Computed values

Within ωB97M-V/SMD//B3LYP-D4 with no outer waters and a literature proton hydration energy, the formation of the [Pt(SO4)(OH)(H2O)2]⁻ anion by H⁺ release from aqueous [Pt(SO4)(H2O)3] (ligand, in any protonation state: sulfate) (remark: this method missed its lab check; the method's mean absolute error on like measurements is 4.1 log units) is found to have a pKa (25 °C) of 1.3 and a ΔG°_rxn(25 °C) of 7.5 kJ/mol.
the dissociation step [Pt(C5H7O2)(H2O)2]⁺ = [Pt(C5H7O2)(OH)(H2O)] + H⁺ (aqueous) (ligand, in any protonation state: acetylacetonate) was studied in LC-ωPBE-D3(BJ)/SMD//B3LYP-D4 with no outer waters and a literature proton hydration energy (remark: the same calculation in ωB97M-V/SMD missed its lab check; the method's mean absolute error on like measurements is 4.1 log units; a structure keeps a stray imaginary mode), where its pKa (25 °C) equals 5.3.
the reaction [Cd(C4H4O6)(H2O)5] ⇌ [Cd(C4H4O6)(OH)(H2O)2]⁻ + 2 H2O + H⁺ in aqueous solution (ligand, in any protonation state: L-tartrate) was studied in ωB97M-V/SMD//B3LYP-D4 with 12 explicit outer waters (remark: this method missed its lab check; the method's mean absolute error on like measurements is 1.6 log units), where its pKa (25 °C) equals 9.3 and its ΔG°_rxn(25 °C) equals 53.0 kJ/mol.
Within PBE0-D3(BJ)/SMD//B3LYP-D4 with 12 explicit outer waters, H⁺ release on reaction of aqueous [Ce(C2O4)2(H2O)4]⁻ with H2O to form [Ce(C2O4)2(OH)(H2O)4]²⁻ (ligand, in any protonation state: oxalate) (remark: the same calculation in ωB97M-V/SMD missed its lab check; the method's mean absolute error on like measurements is 2.2 log units) is found to have a pKa (25 °C) of 11.8.
the solution-phase equilibrium [In(C2HO4)(H2O)5]²⁺ ⇌ [In(C2O4)(H2O)4]⁺ + H⁺ + H2O (solvent: water) (ligand, in any protonation state: oxalate) was studied in ωB97M-V/C-PCM//B3LYP-D4 with no outer waters and a literature proton hydration energy (remark: the same calculation in ωB97M-V/SMD missed its lab check), where its pKa (25 °C) equals -9.2.
Within r2SCAN-D4/SMD//B3LYP-D4 with no outer waters and a literature proton hydration energy, the aqueous equilibrium [Ni(CH2N5)2(H2O)4] ⇌ [Ni(CH2N5)2(OH)(H2O)3]⁻ + H⁺ (ligand, in any protonation state: 5-aminotetrazolate) (remark: the same calculation in ωB97M-V/SMD missed its lab check; the method's mean absolute error on like measurements is 4.0 log units; a species may have a lower form) is found to have a pKa (25 °C) of 14.1.
Within PBE0-D3(BJ)/SMD//B3LYP-D4 with 12 explicit outer waters, H⁺ release from aqueous [Bi(C4H4O6)(H2O)5]⁺ yielding dissolved [Bi(C4H3O6)(H2O)3] plus 2 H2O (ligand, in any protonation state: L-tartrate) (remark: the same calculation in ωB97M-V/SMD missed its lab check; the method's mean absolute error on like measurements is 2.2 log units) is found to have a pKa (25 °C) of -0.7.
the reaction [Pb(C2H4NO2)(H2O)3]⁺ ⇌ [Pb(C2H4NO2)(OH)(H2O)] + H2O + H⁺ in aqueous solution (ligand, in any protonation state: glycinate) was studied in r2SCAN-D4/SMD//B3LYP-D4 with no outer waters and a literature proton hydration energy (remark: the same calculation in ωB97M-V/SMD missed its lab check; the method's mean absolute error on like measurements is 4.0 log units), where its pKa (25 °C) equals 7.1.
[Hg(C3H4N2)(H2O)5]²⁺ = [Hg(C3H4N2)(OH)(H2O)]⁺ + 3 H2O + H⁺ (aqueous) (ligand, in any protonation state: pyrazole) was studied in PBE0-D3(BJ)/SMD//B3LYP-D4 with no outer waters and a literature proton hydration energy (remark: the same calculation in ωB97M-V/SMD missed its lab check; the method's mean absolute error on like measurements is 4.1 log units), where its pKa (25 °C) equals -4.6.
the aqueous equilibrium [Cd(C6H6O7)(H2O)3] + 2 H2O ⇌ [Cd(C6H5O7)(H2O)5]⁻ + H⁺ (ligand, in any protonation state: citrate) was studied in ωB97M-V/C-PCM//B3LYP-D4 with no outer waters and a literature proton hydration energy (remark: the same calculation in ωB97M-V/SMD missed its lab check), where its pKa (25 °C) equals 6.0.
Within ωB97M-V/C-PCM//B3LYP-D4 with no outer waters and a literature proton hydration energy, the acid–base equilibrium [La(C2HO4)(H2O)7]²⁺ ⇌ H⁺ + [La(C2O4)(H2O)7]⁺ in aqueous medium (ligand, in any protonation state: oxalate) (remark: the same calculation in ωB97M-V/SMD missed its lab check) is found to have a pKa (25 °C) of -2.4.
Within ωB97M-V/SMD//B3LYP-D4 with no outer waters and a literature proton hydration energy, the reversible dissociation of C4H6O5(aq) to C4H5O5⁻(aq) and H⁺(aq) (ligand, in any protonation state: L-malate) (remark: this method missed its lab check; the method's mean absolute error on like measurements is 3.0 log units) is found to have a pKa (25 °C) of 3.3 and a ΔG°_rxn(25 °C) of 18.8 kJ/mol.
the aqueous equilibrium [Cu(C2H8N2)(H2O)3]²⁺ ⇌ [Cu(C2H8N2)(OH)(H2O)]⁺ + H2O + H⁺ (ligand, in any protonation state: ethylenediamine) was studied in ωB97M-V/SMD//B3LYP-D4 with 12 explicit outer waters (remark: this method missed its lab check; the method's mean absolute error on like measurements is 1.6 log units), where its pKa (25 °C) equals 5.4 and its ΔG°_rxn(25 °C) equals 30.9 kJ/mol.
the dissociation step [Au(C3H4N2)(H2O)]⁺ = [Au(C3H4N2)(OH)] + H⁺ (aqueous) (ligand, in any protonation state: imidazole) was studied in ωB97M-V/SMD//B3LYP-D4 with 12 explicit outer waters plus a DLPNO-CCSD(T) correction found without them (remark: the same calculation in ωB97M-V/SMD missed its lab check; the method's mean absolute error on like measurements is 1.9 log units), where its pKa (25 °C) equals 3.7.
Within PBE0-D3(BJ)/SMD//B3LYP-D4 with no outer waters and a literature proton hydration energy, the solution-phase equilibrium [CeCl2(H2O)6]²⁺ ⇌ [CeCl2(OH)(H2O)4]⁺ + H⁺ + H2O (solvent: water) (remark: the same calculation in ωB97M-V/SMD missed its lab check; the method's mean absolute error on like measurements is 4.1 log units) is found to have a pKa (25 °C) of -5.5.
the dissociation step [Pt(C2H4NO2)(H2O)2]⁺ = [Pt(C2H4NO2)(OH)(H2O)] + H⁺ (aqueous) (ligand, in any protonation state: glycinate) was studied in r2SCAN-D4/SMD//B3LYP-D4 with 12 explicit outer waters (remark: the same calculation in ωB97M-V/SMD missed its lab check; the method's mean absolute error on like measurements is 2.6 log units), where its pKa (25 °C) equals 3.4.
the acid–base equilibrium [Cr(H3SiO4)(H2O)5]²⁺ ⇌ H⁺ + [Cr(H3SiO4)(OH)(H2O)4]⁺ in aqueous medium (ligand, in any protonation state: silicate) was studied in LC-ωPBE-D3(BJ)/SMD//B3LYP-D4 with no outer waters and a literature proton hydration energy (remark: the same calculation in ωB97M-V/SMD missed its lab check; the method's mean absolute error on like measurements is 4.1 log units), where its pKa (25 °C) equals 0.9.
the aqueous equilibrium [Co(C6H5O7)(H2O)3] ⇌ [Co(C6H4O7)(H2O)3]⁻ + H⁺ (ligand, in any protonation state: citrate) was studied in ωB97M-V/C-PCM//B3LYP-D4 with no outer waters and a literature proton hydration energy (remark: the same calculation in ωB97M-V/SMD missed its lab check), where its pKa (25 °C) equals 6.1.
the aqueous equilibrium [Cr(HSO4)(H2O)5]²⁺ ⇌ [Cr(SO4)(H2O)5]⁺ + H⁺ (ligand, in any protonation state: sulfate) was studied in ωB97M-V/SMD//B3LYP-D4 with 12 explicit outer waters (remark: this method missed its lab check; the method's mean absolute error on like measurements is 1.6 log units; a structure keeps a stray imaginary mode), where its pKa (25 °C) equals -3.9 and its ΔG°_rxn(25 °C) equals -22.5 kJ/mol.
the formation of the [Mg(C3H2O4)(OH)(H2O)3]⁻ anion by H⁺ release from aqueous [Mg(C3H2O4)(H2O)4] (ligand, in any protonation state: malonate) was studied in r2SCAN-D4/SMD//B3LYP-D4 with no outer waters and a literature proton hydration energy (remark: the same calculation in ωB97M-V/SMD missed its lab check; the method's mean absolute error on like measurements is 4.0 log units), where its pKa (25 °C) equals 15.3.
the acid–base equilibrium [Pt(C3H4N2)(H2O)3]²⁺ ⇌ H⁺ + [Pt(C3H4N2)(OH)(H2O)2]⁺ in aqueous medium (ligand, in any protonation state: imidazole) was studied in r2SCAN-D4/SMD//B3LYP-D4 with 12 explicit outer waters (remark: the same calculation in ωB97M-V/SMD missed its lab check; the method's mean absolute error on like measurements is 2.6 log units), where its pKa (25 °C) equals -1.0.
Within PBE0-D3(BJ)/SMD//B3LYP-D4 with no outer waters and a literature proton hydration energy, the aqueous protolysis reaction [V(NH3)(H2O)5]³⁺ ⇄ [V(NH3)(OH)(H2O)4]²⁺ + H⁺ (remark: the same calculation in ωB97M-V/SMD missed its lab check; the method's mean absolute error on like measurements is 4.1 log units) is found to have a pKa (25 °C) of -4.9.
the aqueous equilibrium [Ce(C2HO4)(H2O)8]³⁺ ⇌ [Ce(C2O4)(H2O)6]²⁺ + 2 H2O + H⁺ (ligand, in any protonation state: oxalate) was studied in PBE0-D3(BJ)/SMD//B3LYP-D4 with no outer waters and a literature proton hydration energy (remark: the same calculation in ωB97M-V/SMD missed its lab check; the method's mean absolute error on like measurements is 4.1 log units), where its pKa (25 °C) equals -12.6.
Within ωB97M-V/SMD//B3LYP-D4 with 12 explicit outer waters, the aqueous protolysis reaction [Ru(C2H7NO)2(H2O)2]³⁺ ⇄ [Ru(C2H6NO)(C2H7NO)(H2O)2]²⁺ + H⁺ (ligand, in any protonation state: ethanolamine) (remark: this method missed its lab check; the method's mean absolute error on like measurements is 1.6 log units; a structure keeps a stray imaginary mode) is found to have a pKa (25 °C) of 0.1 and a ΔG°_rxn(25 °C) of 0.8 kJ/mol.